First-principles data

At the GGA-PBEsol level, a (101) film of CaCu4Zn4 (about 11 Å thick (on the ordered crystal's own axes)) shows an average DOS within approximately ±0.2 eV of the Fermi level of 0.430 states/eV per atom.